Relaxed structures from a DFT study of the reaction OH* + N2H4 → NHNH2* + H2O (surface group's replacement) on hydroxylated α-Al2O3(0001), with 15.3 bridging OH per nm²

They can include metastable forms, forms that only their symmetry keeps from distorting, and reference structures, such as a clean host or a free molecule. Many lattices were held, and may come from another functional. Learned potentials proposed many of the starting structures, and made any amorphous part.

A slab (49 Al, 23 H, 2 N and 83 O atoms), relaxed in r2SCAN+rVV10 with the first 35 atoms held:
157
Lattice="12.5758 0 0 -6.2879 10.891 0 0 0 22.5" pbc="T T F"
Al 0.001 0 6
Al 8.085 1.556 6
Al 3.594 3.112 6
Al -0.897 4.668 6
Al 7.187 6.224 6
Al 2.696 7.78 6
Al -1.796 9.335 6
O 11.002 0.59 6.137
O 1.299 1.069 6.137
O 3.871 1.453 6.137
O 6.511 2.146 6.137
O 9.383 2.625 6.137
O -0.621 3.009 6.137
O 2.019 3.702 6.137
O 4.892 4.181 6.137
O 7.464 4.565 6.137
O -2.472 5.258 6.137
O 0.401 5.737 6.137
O 2.972 6.121 6.137
O 5.612 6.814 6.137
O -4.091 7.293 6.137
O -1.519 7.677 6.137
O 1.121 8.369 6.137
O 3.994 8.848 6.137
O 6.565 9.233 6.137
O -3.37 9.925 6.137
O -0.498 10.404 6.137
O 2.074 10.789 6.137
Al 5.391 1.038 7.002
Al 0.899 2.594 7.002
Al 8.984 4.149 7.002
Al 4.492 5.705 7.002
Al 0.001 7.261 7.002
Al -4.491 8.817 7.002
Al 3.594 10.373 7.002
Al 2.695 0.52 7.278
Al 10.781 2.075 7.278
Al 6.288 3.631 7.277
Al 1.797 5.187 7.28
Al -2.694 6.741 7.278
Al 5.39 8.298 7.278
Al 0.9 9.854 7.279
O 4.278 0.065 8.279
O 6.787 0.556 8.276
O 9.599 0.931 8.276
O -0.215 1.625 8.278
O 2.296 2.117 8.276
O 5.107 2.486 8.275
O 7.868 3.176 8.277
O 10.38 3.67 8.276
O 0.614 4.046 8.279
O 3.376 4.735 8.277
O 5.888 5.227 8.273
O 8.699 5.598 8.275
O -1.116 6.292 8.28
O 1.395 6.783 8.281
O 4.209 7.156 8.275
O 6.971 7.847 8.276
O -3.091 8.337 8.278
O -0.282 8.71 8.282
O 2.48 9.398 8.284
O 4.993 9.896 8.276
O -4.772 10.268 8.274
Al 0.005 0.003 9.147
Al 8.086 1.554 9.147
Al 3.594 3.112 9.148
Al 7.185 6.221 9.145
Al -1.795 9.333 9.148
Al -0.9 4.668 9.153
Al 2.697 7.772 9.157
Al 5.386 1.036 9.605
Al 0.897 2.601 9.611
Al 8.977 4.148 9.605
Al 4.486 5.706 9.606
Al -0.002 7.259 9.609
Al -4.492 8.818 9.601
Al 3.596 10.375 9.604
O 8.363 0.122 10.456
O 11.189 0.481 10.463
O 1.114 0.968 10.458
O 3.867 1.675 10.455
O 6.695 2.027 10.461
O 9.193 2.517 10.459
O -0.623 3.234 10.463
O 2.198 3.596 10.471
O 4.706 4.071 10.452
O 7.453 4.785 10.451
O -2.292 5.142 10.461
O 0.199 5.636 10.472
O 2.978 6.35 10.459
O 5.798 6.704 10.457
O 8.29 7.184 10.453
O -1.521 7.894 10.478
O 1.304 8.254 10.485
O 3.822 8.748 10.462
O 6.573 9.464 10.454
O -3.184 9.814 10.458
O -0.681 10.293 10.468
Al 2.696 0.521 11.383
Al 10.779 2.074 11.384
Al 6.286 3.623 11.375
Al 1.789 5.194 11.419
Al -2.724 6.726 11.375
Al 5.417 8.311 11.38
Al 0.912 9.854 11.378
Al -0.015 0.035 11.716
Al 8.061 1.577 11.713
Al 3.569 3.131 11.71
Al -0.92 4.681 11.723
Al 7.143 6.238 11.713
Al 2.742 7.816 11.731
Al -1.828 9.351 11.708
O 8.669 5.748 12.546
O 6.943 0.434 12.609
H 4.817 0.605 12.64
O 9.6 1.094 12.562
O -0.426 1.548 12.624
O 2.449 2.001 12.598
O 5.113 2.643 12.551
O 7.655 3.094 12.619
O 10.517 3.544 12.596
H 8.408 3.712 12.636
O 0.597 4.234 12.616
O 3.199 4.657 12.606
O 6.024 5.101 12.598
H 3.961 5.264 12.601
H 0.692 7.221 12.573
O 4.271 7.326 12.558
O 6.78 7.771 12.615
O -2.972 8.224 12.581
H 7.552 8.365 12.628
O -0.297 8.881 12.611
O 2.295 9.348 12.618
O 5.159 9.786 12.602
H 3.025 9.994 12.64
O -4.765 10.445 12.563
O -2.217 10.87 12.623
H 0.311 2.184 12.672
O -1.435 6.156 12.66
N 1.555 6.707 12.671
H -0.799 6.848 12.857
H 7.379 0.154 13.42
H 2.83 1.734 13.439
H -1.654 3.281 13.428
H 6.43 4.814 13.421
H 5.566 9.5 13.424
H 9.774 1.37 13.463
H 5.283 2.9 13.458
H 0.711 4.682 13.469
H 8.887 5.955 13.455
H 4.442 7.553 13.472
H -2.676 7.98 13.461
H -0.2 9.292 13.474
H -4.607 10.725 13.465
N 1.655 6.397 14.089
H 2.464 5.783 14.161
H 1.899 7.259 14.579

A slab (49 Al, 23 H, 2 N and 83 O atoms), relaxed in r2SCAN+rVV10 with the first 35 atoms held:
157
Lattice="12.5758 0 0 -6.2879 10.891 0 0 0 22.5" pbc="T T F"
Al 0.001 0 6
Al 8.085 1.556 6
Al 3.594 3.112 6
Al -0.897 4.668 6
Al 7.187 6.224 6
Al 2.696 7.78 6
Al -1.796 9.335 6
O 11.002 0.59 6.137
O 1.299 1.069 6.137
O 3.871 1.453 6.137
O 6.511 2.146 6.137
O 9.383 2.625 6.137
O -0.621 3.009 6.137
O 2.019 3.702 6.137
O 4.892 4.181 6.137
O 7.464 4.565 6.137
O -2.472 5.258 6.137
O 0.401 5.737 6.137
O 2.972 6.121 6.137
O 5.612 6.814 6.137
O -4.091 7.293 6.137
O -1.519 7.677 6.137
O 1.121 8.369 6.137
O 3.994 8.848 6.137
O 6.565 9.233 6.137
O -3.37 9.925 6.137
O -0.498 10.404 6.137
O 2.074 10.789 6.137
Al 5.391 1.038 7.002
Al 0.899 2.594 7.002
Al 8.984 4.149 7.002
Al 4.492 5.705 7.002
Al 0.001 7.261 7.002
Al -4.491 8.817 7.002
Al 3.594 10.373 7.002
Al 2.695 0.52 7.279
Al 10.78 2.074 7.278
Al 6.287 3.631 7.278
Al 1.798 5.186 7.279
Al -2.695 6.742 7.277
Al 5.39 8.299 7.279
Al 0.901 9.855 7.279
O 4.278 0.067 8.281
O 6.787 0.558 8.277
O 9.599 0.931 8.275
O -0.214 1.624 8.279
O 2.296 2.116 8.277
O 5.107 2.487 8.278
O 7.867 3.176 8.277
O 10.379 3.669 8.275
O 0.614 4.047 8.279
O 3.376 4.733 8.276
O 5.887 5.225 8.274
O 8.698 5.598 8.273
O -1.116 6.291 8.28
O 1.394 6.783 8.279
O 4.208 7.155 8.274
O 6.972 7.848 8.275
O -3.089 8.338 8.276
O -0.281 8.711 8.282
O 2.477 9.399 8.282
O 4.993 9.897 8.274
O -4.771 10.268 8.277
Al 8.087 1.553 9.148
Al -0.902 4.665 9.148
Al 7.184 6.222 9.143
Al -1.793 9.335 9.145
Al 0.004 0.001 9.154
Al 3.593 3.112 9.152
Al 2.698 7.774 9.155
Al 5.388 1.04 9.609
Al 0.897 2.597 9.61
Al 8.974 4.147 9.603
Al 4.486 5.707 9.609
Al 0.001 7.26 9.605
Al -4.493 8.821 9.602
Al 3.599 10.372 9.605
O 2.964 6.345 10.447
O 8.304 7.184 10.444
O 8.364 0.126 10.452
O 11.19 0.479 10.462
O 1.114 0.968 10.466
O 3.869 1.678 10.464
O 6.691 2.034 10.467
O 9.192 2.519 10.459
O -0.626 3.233 10.46
O 2.199 3.595 10.467
O 4.697 4.075 10.462
O 7.457 4.789 10.454
O -2.294 5.141 10.458
O 0.195 5.636 10.473
O 5.802 6.703 10.457
O -1.513 7.894 10.477
O 1.304 8.243 10.49
O 3.821 8.743 10.452
O 6.572 9.464 10.456
O -3.179 9.815 10.459
O -0.674 10.294 10.469
Al 2.696 0.522 11.384
Al 10.776 2.066 11.379
Al 6.279 3.64 11.386
Al 1.775 5.201 11.392
Al -2.713 6.729 11.371
Al 5.416 8.305 11.402
Al 0.93 9.853 11.371
Al 12.557 0.019 11.73
Al 8.056 1.586 11.715
Al 3.567 3.143 11.722
Al -0.933 4.671 11.716
Al 7.171 6.251 11.703
Al 2.771 7.791 11.726
Al -1.818 9.354 11.704
O 8.694 5.754 12.549
O 6.952 0.429 12.614
H 4.829 0.605 12.637
O 9.595 1.101 12.56
O -0.431 1.542 12.626
O 2.463 1.995 12.621
O 5.11 2.664 12.569
O 7.647 3.104 12.623
O 10.512 3.542 12.598
H 8.4 3.722 12.648
O 0.588 4.203 12.593
O 3.182 4.688 12.554
O 6.031 5.141 12.591
O 4.281 7.375 12.609
O 6.81 7.78 12.596
O -2.949 8.223 12.585
H 7.568 8.389 12.61
O -0.284 8.885 12.619
O 2.304 9.331 12.6
O 5.133 9.781 12.582
H 3.052 9.955 12.635
O -4.758 10.443 12.56
O -2.206 10.871 12.625
H 0.311 2.172 12.664
O -1.395 6.169 12.651
H 4.487 6.426 12.665
N 1.561 6.702 12.71
H -0.712 6.845 12.681
H 0.806 7.381 12.714
H 7.41 0.15 13.413
H 2.883 1.68 13.426
H -1.656 3.25 13.419
H 6.39 4.892 13.447
H -2.616 7.962 13.447
H 5.393 9.415 13.432
H 9.772 1.361 13.464
H 5.301 2.926 13.47
H 0.744 4.576 13.467
H 2.886 4.86 13.46
H 8.871 6.005 13.455
H -0.202 9.344 13.459
H -4.609 10.689 13.473
N 1.882 6.399 14.101
H 2.611 7.049 14.4
H 1.063 6.609 14.667

A slab (49 Al, 23 H, 2 N and 83 O atoms), relaxed in r2SCAN+rVV10 with the first 35 atoms held:
157
Lattice="12.5758 0 0 -6.2879 10.891 0 0 0 22.5" pbc="T T F"
Al 0.001 0 6
Al 8.085 1.556 6
Al 3.594 3.112 6
Al -0.897 4.668 6
Al 7.187 6.224 6
Al 2.696 7.78 6
Al -1.796 9.335 6
O 11.002 0.59 6.137
O 1.299 1.069 6.137
O 3.871 1.453 6.137
O 6.511 2.146 6.137
O 9.383 2.625 6.137
O -0.621 3.009 6.137
O 2.019 3.702 6.137
O 4.892 4.181 6.137
O 7.464 4.565 6.137
O -2.472 5.258 6.137
O 0.401 5.737 6.137
O 2.972 6.121 6.137
O 5.612 6.814 6.137
O -4.091 7.293 6.137
O -1.519 7.677 6.137
O 1.121 8.369 6.137
O 3.994 8.848 6.137
O 6.565 9.233 6.137
O -3.37 9.925 6.137
O -0.498 10.404 6.137
O 2.074 10.788 6.137
Al 5.39 1.038 7.002
Al 0.899 2.594 7.002
Al 8.984 4.149 7.002
Al 4.492 5.705 7.002
Al 0.001 7.261 7.002
Al -4.49 8.817 7.002
Al 3.594 10.373 7.002
Al 2.695 0.52 7.278
Al 10.781 2.075 7.279
Al 6.288 3.631 7.277
Al 1.797 5.187 7.281
Al -2.694 6.741 7.279
Al 5.39 8.299 7.278
Al 0.9 9.854 7.279
O 4.278 0.065 8.28
O 6.787 0.556 8.277
O 9.599 0.931 8.276
O -0.215 1.625 8.278
O 2.296 2.117 8.276
O 5.107 2.486 8.276
O 7.868 3.176 8.277
O 10.38 3.67 8.276
O 0.614 4.047 8.279
O 3.376 4.734 8.277
O 5.888 5.227 8.273
O 8.699 5.599 8.275
O -1.115 6.292 8.28
O 1.395 6.783 8.282
O 4.208 7.156 8.275
O 6.971 7.847 8.276
O -3.091 8.337 8.278
O -0.282 8.71 8.282
O 2.479 9.399 8.284
O 4.993 9.896 8.276
O -4.772 10.268 8.275
Al 0.005 0.003 9.148
Al 8.086 1.554 9.147
Al 3.594 3.112 9.148
Al 7.185 6.221 9.145
Al -1.794 9.333 9.148
Al -0.899 4.668 9.154
Al 2.697 7.772 9.157
Al 5.386 1.036 9.606
Al 0.897 2.601 9.611
Al 8.977 4.148 9.606
Al 4.486 5.706 9.606
Al -0.002 7.259 9.61
Al -4.492 8.818 9.602
Al 3.596 10.375 9.604
O 8.363 0.122 10.456
O 11.189 0.481 10.463
O 1.114 0.967 10.459
O 3.867 1.675 10.456
O 6.694 2.028 10.461
O 9.193 2.517 10.46
O -0.623 3.234 10.464
O 2.198 3.596 10.472
O 4.706 4.071 10.452
O 7.453 4.785 10.452
O -2.292 5.142 10.461
O 0.2 5.636 10.474
O 2.978 6.35 10.459
O 5.799 6.704 10.456
O 8.291 7.184 10.453
O -1.52 7.894 10.478
O 1.304 8.254 10.484
O 3.821 8.748 10.461
O 6.573 9.464 10.455
O -3.184 9.814 10.458
O -0.682 10.293 10.468
Al 2.696 0.52 11.384
Al 10.779 2.073 11.384
Al 6.285 3.624 11.375
Al 1.789 5.196 11.421
Al -2.723 6.726 11.376
Al 5.417 8.31 11.379
Al 0.912 9.855 11.379
Al -0.015 0.033 11.717
Al 8.061 1.577 11.713
Al 3.569 3.131 11.71
Al -0.92 4.68 11.723
Al 7.143 6.239 11.713
Al 2.742 7.816 11.729
Al -1.828 9.351 11.709
O 8.67 5.749 12.547
O 6.942 0.434 12.609
H 4.817 0.604 12.641
O 9.599 1.095 12.563
O -0.426 1.547 12.624
O 2.449 2 12.599
O 5.112 2.644 12.552
O 7.655 3.095 12.619
O 10.517 3.543 12.597
H 8.408 3.712 12.636
O 0.597 4.233 12.616
O 3.199 4.657 12.606
O 6.025 5.101 12.599
H 3.961 5.264 12.6
H 0.695 7.226 12.582
O 4.271 7.325 12.555
O 6.779 7.771 12.615
O -2.97 8.224 12.582
H 7.549 8.367 12.63
O -0.296 8.882 12.611
O 2.296 9.348 12.618
O 5.155 9.786 12.599
H 3.025 9.993 12.64
O -4.765 10.444 12.563
O -2.217 10.87 12.624
H 0.312 2.182 12.672
O -1.434 6.155 12.661
N 1.557 6.709 12.675
H -0.795 6.844 12.856
H 7.377 0.156 13.421
H 2.832 1.733 13.438
H -1.653 3.279 13.428
H 6.432 4.813 13.421
H 5.548 9.499 13.428
H 9.772 1.374 13.463
H 5.28 2.904 13.458
H 0.709 4.676 13.472
H 8.887 5.956 13.455
H 4.446 7.54 13.471
H -2.673 7.98 13.461
H -0.197 9.289 13.474
H -4.608 10.725 13.466
N 1.671 6.41 14.094
H 2.464 5.773 14.158
H 1.954 7.269 14.57

A slab (49 Al, 23 H, 2 N and 83 O atoms), relaxed in r2SCAN+rVV10 with the first 35 atoms held:
157
Lattice="12.5758 0 0 -6.2879 10.891 0 0 0 22.5" pbc="T T F"
Al 0.001 0 6
Al 8.085 1.556 6
Al 3.594 3.112 6
Al -0.897 4.668 6
Al 7.187 6.224 6
Al 2.696 7.78 6
Al -1.796 9.335 6
O 11.002 0.59 6.137
O 1.299 1.069 6.137
O 3.871 1.453 6.137
O 6.511 2.146 6.137
O 9.383 2.625 6.137
O -0.621 3.009 6.137
O 2.019 3.702 6.137
O 4.892 4.181 6.137
O 7.464 4.565 6.137
O -2.472 5.258 6.137
O 0.401 5.737 6.137
O 2.972 6.121 6.137
O 5.612 6.814 6.137
O -4.091 7.293 6.137
O -1.519 7.677 6.137
O 1.121 8.369 6.137
O 3.994 8.848 6.137
O 6.565 9.233 6.137
O -3.37 9.925 6.137
O -0.498 10.404 6.137
O 2.074 10.788 6.137
Al 5.39 1.038 7.002
Al 0.899 2.594 7.002
Al 8.984 4.149 7.002
Al 4.492 5.705 7.002
Al 0.001 7.261 7.002
Al -4.49 8.817 7.002
Al 3.594 10.373 7.002
Al 2.696 0.519 7.278
Al 10.78 2.075 7.278
Al 6.289 3.631 7.279
Al 1.797 5.188 7.28
Al -2.695 6.742 7.278
Al 5.39 8.298 7.28
Al 0.899 9.854 7.278
O 4.276 0.066 8.277
O 6.788 0.56 8.276
O 9.599 0.932 8.276
O -0.215 1.623 8.279
O 2.296 2.116 8.277
O 5.106 2.488 8.277
O 7.869 3.178 8.277
O 10.382 3.671 8.275
O 0.616 4.044 8.278
O 3.375 4.735 8.282
O 5.887 5.227 8.277
O 8.699 5.599 8.276
O -1.112 6.29 8.279
O 1.399 6.781 8.279
O 4.207 7.154 8.282
O 6.97 7.845 8.28
O -3.093 8.337 8.276
O -0.281 8.71 8.276
O 2.48 9.402 8.277
O 4.992 9.894 8.276
O -4.774 10.267 8.277
Al 0.001 -0.001 9.148
Al 8.087 1.555 9.149
Al 3.594 3.114 9.146
Al -0.895 4.667 9.145
Al -1.793 9.332 9.146
Al 7.185 6.22 9.152
Al 2.696 7.78 9.152
Al 5.392 1.036 9.604
Al 0.898 2.597 9.608
Al 8.977 4.15 9.605
Al 4.486 5.706 9.615
Al 0.002 7.259 9.608
Al -4.496 8.815 9.605
Al 3.591 10.373 9.606
O 8.361 0.121 10.457
O 11.188 0.478 10.463
O 1.112 0.965 10.462
O 3.867 1.668 10.451
O 6.695 2.033 10.464
O 9.198 2.518 10.457
O -0.621 3.234 10.463
O 2.198 3.585 10.479
O 4.702 4.075 10.466
O 7.461 4.788 10.459
O -2.289 5.147 10.457
O 0.214 5.629 10.468
O 2.971 6.34 10.482
O 5.795 6.7 10.471
O 8.297 7.187 10.46
O -1.519 7.9 10.458
O 1.308 8.26 10.459
O 3.808 8.744 10.46
O 6.565 9.459 10.459
O -3.186 9.809 10.461
O -0.685 10.297 10.458
Al 2.693 0.506 11.375
Al 10.778 2.071 11.38
Al 6.296 3.625 11.401
Al 1.794 5.184 11.423
Al -2.696 6.744 11.379
Al 5.393 8.301 11.388
Al 0.9 9.853 11.382
Al 12.556 0.024 11.716
Al 8.063 1.573 11.716
Al 3.591 3.094 11.699
Al -0.935 4.688 11.702
Al 7.169 6.244 11.721
Al 2.677 7.804 11.718
Al -1.817 9.355 11.713
O 6.94 0.439 12.599
H 4.828 0.602 12.642
O 9.607 1.095 12.558
O -0.425 1.544 12.626
O 2.464 1.978 12.625
O 5.132 2.632 12.567
O 7.677 3.093 12.621
O -2.052 3.553 12.598
H 8.433 3.706 12.637
O 0.584 4.239 12.619
O 6.07 5.105 12.611
H 4.058 5.245 12.641
O 8.716 5.77 12.556
O -1.323 6.211 12.62
O 1.506 6.707 12.599
H -0.573 6.833 12.621
O 4.216 7.361 12.577
O 6.768 7.768 12.623
O -2.943 8.225 12.6
H 7.523 8.382 12.644
O -0.28 8.884 12.564
O 2.27 9.325 12.623
O 5.15 9.788 12.608
H 3.021 9.945 12.644
O -4.767 10.435 12.563
O -2.216 10.876 12.618
H 0.327 2.16 12.661
N 3.23 4.656 12.694
H 7.332 0.161 13.431
H 2.932 1.642 13.397
H -1.642 3.266 13.419
H -2.545 7.937 13.427
H 5.559 9.499 13.429
H 9.769 1.363 13.464
H 5.171 2.986 13.461
H 0.601 4.688 13.468
H 6.441 4.821 13.451
H 8.885 6.02 13.465
H 1.837 6.509 13.478
H 4.382 7.641 13.477
H -0.123 9.167 13.465
H -4.605 10.724 13.462
N 3.089 4.371 14.115
H 2.312 3.718 14.191
H 2.801 5.217 14.616

A slab (49 Al, 23 H, 2 N and 83 O atoms), relaxed in r2SCAN+rVV10 with the first 35 atoms held:
157
Lattice="12.5758 0 0 -6.2879 10.891 0 0 0 22.5" pbc="T T F"
Al 0.001 0 6
Al 8.085 1.556 6
Al 3.594 3.112 6
Al -0.897 4.668 6
Al 7.187 6.224 6
Al 2.696 7.78 6
Al -1.796 9.335 6
O 11.002 0.59 6.137
O 1.299 1.069 6.137
O 3.871 1.453 6.137
O 6.511 2.146 6.137
O 9.383 2.625 6.137
O -0.621 3.009 6.137
O 2.019 3.702 6.137
O 4.892 4.181 6.137
O 7.464 4.565 6.137
O -2.472 5.258 6.137
O 0.401 5.737 6.137
O 2.972 6.121 6.137
O 5.612 6.814 6.137
O -4.091 7.293 6.137
O -1.519 7.677 6.137
O 1.121 8.369 6.137
O 3.994 8.848 6.137
O 6.565 9.233 6.137
O -3.37 9.925 6.137
O -0.498 10.404 6.137
O 2.074 10.788 6.137
Al 5.39 1.038 7.002
Al 0.899 2.594 7.002
Al 8.984 4.149 7.002
Al 4.492 5.705 7.002
Al 0.001 7.261 7.002
Al -4.49 8.817 7.002
Al 3.594 10.373 7.002
Al 2.695 0.52 7.278
Al 10.781 2.075 7.278
Al 6.288 3.631 7.278
Al 1.797 5.187 7.28
Al -2.695 6.741 7.278
Al 5.39 8.298 7.279
Al 0.9 9.854 7.279
O 4.277 0.065 8.28
O 6.787 0.558 8.276
O 9.6 0.931 8.274
O -0.214 1.624 8.278
O 2.297 2.117 8.276
O 5.106 2.487 8.276
O 7.868 3.177 8.277
O 10.379 3.67 8.275
O 0.614 4.047 8.279
O 3.376 4.735 8.277
O 5.888 5.227 8.274
O 8.699 5.599 8.275
O -1.115 6.291 8.281
O 1.395 6.782 8.282
O 4.208 7.155 8.277
O 6.971 7.848 8.278
O -3.091 8.337 8.278
O -0.283 8.709 8.282
O 2.479 9.399 8.283
O 4.993 9.896 8.275
O -4.771 10.268 8.276
Al 0.005 0.002 9.149
Al 8.087 1.553 9.146
Al 3.593 3.114 9.148
Al 7.184 6.222 9.147
Al -1.794 9.333 9.148
Al -0.901 4.666 9.151
Al 2.697 7.774 9.16
Al 5.387 1.038 9.605
Al 0.899 2.601 9.61
Al 8.975 4.148 9.604
Al 4.485 5.708 9.608
Al -0.001 7.258 9.608
Al -4.493 8.818 9.604
Al 3.598 10.372 9.604
O 8.363 0.127 10.448
O 11.19 0.479 10.461
O 1.115 0.969 10.461
O 3.868 1.676 10.456
O 6.694 2.03 10.461
O 9.193 2.519 10.459
O -0.626 3.233 10.458
O 2.201 3.597 10.469
O 4.706 4.073 10.454
O 7.456 4.787 10.454
O -2.293 5.14 10.461
O 0.199 5.635 10.477
O 2.973 6.348 10.465
O 5.798 6.704 10.461
O 8.293 7.185 10.455
O -1.518 7.892 10.478
O 1.302 8.249 10.484
O 3.822 8.744 10.458
O 6.572 9.463 10.458
O -3.182 9.813 10.46
O -0.68 10.294 10.466
Al 2.698 0.521 11.384
Al 10.778 2.07 11.379
Al 6.286 3.626 11.377
Al 1.786 5.204 11.421
Al -2.721 6.725 11.377
Al 5.414 8.308 11.392
Al 0.918 9.86 11.37
Al -0.014 0.029 11.718
Al 8.06 1.58 11.713
Al 3.57 3.134 11.708
Al -0.923 4.675 11.718
Al 7.147 6.241 11.715
Al 2.739 7.812 11.736
Al -1.823 9.351 11.709
O 6.943 0.437 12.607
H 4.826 0.601 12.638
O 9.601 1.097 12.556
O -0.426 1.546 12.622
O 2.458 2 12.608
O 5.112 2.649 12.554
O 7.655 3.096 12.62
O 10.52 3.545 12.599
H 8.408 3.714 12.639
O 0.609 4.189 12.577
O 3.191 4.66 12.606
O 6.028 5.104 12.6
H 3.949 5.272 12.61
O 8.679 5.753 12.553
O 4.267 7.329 12.562
O 6.784 7.772 12.617
O -2.956 8.22 12.589
H 7.55 8.372 12.631
O -0.287 8.883 12.607
O 2.295 9.357 12.589
O 5.152 9.788 12.599
H 3.031 9.993 12.622
O -4.761 10.444 12.563
O -2.212 10.87 12.622
H 0.316 2.177 12.651
O -1.4 6.164 12.657
N 1.553 6.707 12.716
H -0.721 6.844 12.704
H 0.786 7.37 12.699
H 7.38 0.148 13.414
H 2.867 1.715 13.43
H -1.656 3.258 13.426
H 6.429 4.82 13.426
H 5.521 9.498 13.437
H 9.776 1.349 13.463
H 5.283 2.912 13.459
H 0.792 4.505 13.466
H 8.87 5.991 13.461
H 4.345 7.551 13.491
H -2.623 7.961 13.452
H -0.174 9.283 13.473
H -4.606 10.718 13.467
N 1.847 6.542 14.144
H 2.485 5.747 14.177
H 0.988 6.215 14.595

A slab (49 Al, 23 H, 2 N and 83 O atoms), relaxed in r2SCAN+rVV10 with the first 35 atoms held:
157
Lattice="12.5758 0 0 -6.2879 10.891 0 0 0 22.5" pbc="T T F"
Al 0.001 0 6
Al 8.085 1.556 6
Al 3.594 3.112 6
Al -0.897 4.668 6
Al 7.187 6.224 6
Al 2.696 7.78 6
Al -1.796 9.335 6
O 11.002 0.59 6.137
O 1.299 1.069 6.137
O 3.871 1.453 6.137
O 6.511 2.146 6.137
O 9.383 2.625 6.137
O -0.621 3.009 6.137
O 2.019 3.702 6.137
O 4.892 4.181 6.137
O 7.464 4.565 6.137
O -2.472 5.258 6.137
O 0.401 5.737 6.137
O 2.972 6.121 6.137
O 5.612 6.814 6.137
O -4.091 7.293 6.137
O -1.519 7.677 6.137
O 1.121 8.369 6.137
O 3.994 8.848 6.137
O 6.565 9.233 6.137
O -3.37 9.925 6.137
O -0.498 10.404 6.137
O 2.074 10.789 6.137
Al 5.391 1.038 7.002
Al 0.899 2.594 7.002
Al 8.984 4.149 7.002
Al 4.492 5.705 7.002
Al 0.001 7.261 7.002
Al -4.491 8.817 7.002
Al 3.594 10.373 7.002
Al 2.697 0.517 7.273
Al 10.778 2.076 7.274
Al 6.287 3.628 7.269
Al 1.8 5.207 7.285
Al -2.69 6.746 7.272
Al 5.372 8.294 7.286
Al 0.911 9.842 7.292
O 3.385 4.694 8.245
O 4.271 0.071 8.286
O 6.789 0.558 8.287
O 9.605 0.947 8.289
O -0.222 1.628 8.292
O 2.289 2.097 8.276
O 5.112 2.476 8.277
O 7.876 3.178 8.283
O 10.387 3.673 8.288
O 0.614 4.041 8.284
O 5.899 5.209 8.265
O 8.704 5.597 8.278
O -1.129 6.295 8.274
O 1.39 6.792 8.281
O 4.216 7.149 8.288
O 6.969 7.849 8.288
O -3.102 8.342 8.278
O -0.31 8.724 8.252
O 2.486 9.415 8.3
O 5.011 9.92 8.257
O -4.775 10.267 8.287
Al -0.001 0.001 9.141
Al 8.088 1.553 9.144
Al 3.598 3.086 9.127
Al -0.893 4.688 9.147
Al 7.187 6.211 9.124
Al -1.797 9.338 9.145
Al 2.691 7.791 9.376
Al 5.393 1.024 9.611
Al 0.883 2.585 9.59
Al 8.993 4.152 9.605
Al 4.47 5.687 9.559
Al 0.011 7.302 9.585
Al -4.491 8.822 9.596
Al 3.586 10.372 9.6
O 2.2 3.554 10.438
O 4.708 4.061 10.444
O 0.212 5.665 10.442
O 2.989 6.266 10.381
O 5.809 6.648 10.434
O 1.243 8.271 10.445
O 3.872 8.815 10.434
O 8.369 0.136 10.494
O 11.172 0.491 10.509
O 1.096 0.959 10.471
O 3.868 1.674 10.474
O 6.691 2.05 10.458
O 9.203 2.537 10.488
O -0.594 3.256 10.494
O 7.471 4.783 10.465
O -2.281 5.15 10.475
O 8.295 7.186 10.45
O -1.536 7.914 10.454
O 6.547 9.457 10.481
O -3.198 9.821 10.467
O -0.685 10.295 10.476
Al 1.857 5.196 11.185
Al 5.339 8.213 11.206
Al 2.686 0.518 11.372
Al 10.797 2.114 11.389
Al 6.274 3.639 11.365
Al -2.698 6.76 11.36
Al 0.961 9.761 11.374
Al 12.522 0.006 11.712
Al 8.03 1.595 11.698
Al 3.568 3.156 11.696
Al -0.883 4.755 11.73
Al 7.188 6.237 11.686
Al -1.798 9.368 11.707
O 3.133 4.718 12.54
H 3.854 5.359 12.534
H 7.568 8.359 12.527
O 4.054 -0.001 12.628
O 6.888 0.458 12.564
H 4.812 0.613 12.626
O 9.58 1.153 12.62
O -0.42 1.527 12.646
H 0.411 2.033 12.645
O 2.407 2.051 12.612
O 5.088 2.701 12.581
O 7.64 3.116 12.628
O -1.951 3.581 12.647
H 8.382 3.746 12.635
O 0.713 4.677 12.577
O 6.035 5.156 12.619
O 8.704 5.772 12.563
O -1.365 6.269 12.611
O 4.294 7.322 12.631
O 6.774 7.791 12.551
O -2.965 8.257 12.588
O -0.25 8.852 12.602
O -4.797 10.45 12.569
H -0.67 6.946 12.657
H 2.758 10.506 12.711
O 2.358 9.596 12.796
O 5.176 9.733 12.825
H 4.906 6.805 13.181
H 1.154 4.193 13.273
H 5.902 9.264 13.288
H 2.822 1.746 13.426
H 6.464 4.847 13.424
H -2.601 7.964 13.427
H 7.149 0.266 13.467
H 9.675 1.54 13.495
H 5.237 3.014 13.474
H -1.525 3.288 13.458
H 8.88 6.046 13.463
Al 3.718 8.756 13.452
H -0.139 9.197 13.491
H -4.619 10.685 13.48
N 3.727 8.536 15.229
N 4.655 7.558 15.719
H 3.217 9.013 15.961
H 4.16 6.849 16.254
H 5.331 7.992 16.342
